Compound & Functional & Remark & Result \\
\hline
tetragonal Cu$_{2}$HgGeS$_{4}$(001) covered by cubic Ca(100) & r²SCAN+rVV10 & this method failed a lab check: work of separation & work of separation 4.39 J m-2 \\
Fm-3m LiF(100) on Fm-3m NaCl(100) & r²SCAN+rVV10 & - & work of separation 0.226 J m-2; minimum interfacial distance 2.66 angstrom; interface dipole potential -0.762 eV \\
hexagonal InN(0001)B covered by hexagonal Mn$_{5}$Ge$_{3}$(0001), coincidence cell 2 & r²SCAN+rVV10 & this method failed a lab check: work of separation & work of separation 2.81 J m-2 \\
orthorhombic CsS(101) covered by hexagonal CdBr$_{2}$(0001) [4H polytype], coincidence cell 2 & r²SCAN+rVV10 & - & work of separation 0.146 J m-2; minimum interfacial distance 3.58 angstrom; interface dipole potential 1.09 eV \\
cubic KCl(100) covered by cubic Pd$_{13}$Te$_{3}$(110), coincidence cell 2 & r²SCAN+rVV10 & this method failed a lab check: work of separation & work of separation 0.496 J m-2 \\
trigonal BiPO$_{4}$(0001) covered by cubic SrF$_{2}$(111) & r²SCAN+rVV10 & - & work of separation 0.606 J m-2; minimum interfacial distance 2.36 angstrom; interface dipole potential -0.473 eV \\
rhombohedral CdCl$_{2}$(0001) covered by cubic SrCl$_{2}$(111) & r²SCAN+rVV10 & - & work of separation 0.143 J m-2; minimum interfacial distance 3.28 angstrom; interface dipole potential 0.0793 eV \\
tetragonal ZrO$_{2}$(001) covered by orthorhombic SrZrO$_{3}$(101) & r²SCAN+rVV10 & - & work of separation 1.68 J m-2; minimum interfacial distance 1.99 angstrom; interface dipole potential -0.867 eV \\
V(110) on ZrO2(001) (baddeleyite structure) & r²SCAN+rVV10 & this method failed a lab check: a work of adhesion's change between two substrates & work of separation 2.91 J m-2; work of adhesion W$_{ad}$ (at most 2γ_metal) 2.91 J m-2; Young contact angle θ$_{Y}$ 90.3 ° \\
trigonal MgO$_{2}$H$_{2}$(0001) covered by trigonal Ta$_{2}$C(0001), coincidence cell 2 & r²SCAN+rVV10 & this method failed a lab check: work of separation & work of separation 0.646 J m-2 \\
cubic HfN(100) covered by cubic HfRu(100) & r²SCAN+rVV10 & - & work of separation 5.62 J m-2; minimum interfacial distance 2.13 angstrom; work function difference (HfRu minus HfN) 1.86 eV \\
Im-3m Mo(110) on Pnma SrRuO3(100) & r²SCAN+rVV10 & - & work of separation 3.51 J m-2; minimum interfacial distance 1.97 angstrom; work function difference (Mo minus SrRuO$_{3}$) -0.339 eV \\
cubic SrHg(110) covered by hexagonal Mg(0001), coincidence cell 4 & r²SCAN+rVV10 & - & work of separation 1.16 J m-2; minimum interfacial distance 2.82 angstrom; work function difference (Mg minus SrHg) 0.919 eV \\
cubic HgF$_{2}$(100) covered by cubic Co(100) & r²SCAN+rVV10 & this method failed a lab check: work of separation & work of separation 2.66 J m-2 \\
orthorhombic LaCrO3(001)/cubic LaAlO3(110) interface & r²SCAN+rVV10 & - & work of separation 3.87 J m-2; minimum interfacial distance 1.89 angstrom; interface dipole potential 0.0295 eV \\
tetragonal MgAs$_{4}$(100) covered by trigonal MgCl$_{2}$(0001) & r²SCAN+rVV10 & - & work of separation 0.122 J m-2; minimum interfacial distance 2.83 angstrom; interface dipole potential -0.465 eV \\
P-3m1 Pr2O3(0001) on F-43m GaAs(111)B & r²SCAN+rVV10 & - & work of separation 1.06 J m-2; minimum interfacial distance 1.81 angstrom; interface dipole potential -0.742 eV \\
rhombohedral InF$_{3}$(10-14) covered by cubic MgS(100) & r²SCAN+rVV10 & - & work of separation 1.13 J m-2; minimum interfacial distance 1.88 angstrom; interface dipole potential -1.62 eV \\
hexagonal InN(11-20) covered by rhombohedral PdCoO$_{2}$(01-12) & r²SCAN+rVV10 & this method failed a lab check: work of separation & work of separation 1.76 J m-2 \\
orthorhombic Y$_{3}$TaO$_{7}$(100) covered by orthorhombic NaAlF$_{4}$(010) & r²SCAN+rVV10 & - & work of separation 0.883 J m-2; minimum interfacial distance 2.21 angstrom; interface dipole potential -0.0551 eV \\
orthorhombic Au$_{2}$O$_{3}$(010) covered by cubic CaS(100), coincidence cell 2 & r²SCAN+rVV10 & - & work of separation 1.77 J m-2; minimum interfacial distance 2.22 angstrom; interface dipole potential -1.68 eV \\
trigonal CaMg$_{2}$N$_{2}$(0001) covered by orthorhombic LaYO$_{3}$(110) & r²SCAN+rVV10 & - & work of separation 1.09 J m-2; minimum interfacial distance 1.94 angstrom; interface dipole potential -0.436 eV \\
Fm-3m BaF2(111) on P-3m1 BaMg2As2(0001) & r²SCAN+rVV10 & - & work of separation 1.26 J m-2; minimum interfacial distance 1.97 angstrom; interface dipole potential -1.68 eV \\
P63/mmc NbSe2(0001) on P63/mmc Pt2B(10-10) & r²SCAN+rVV10 & - & work of separation 1.26 J m-2; minimum interfacial distance 2.16 angstrom; work function difference (NbSe$_{2}$ minus Pt$_{2}$B) 0.225 eV \\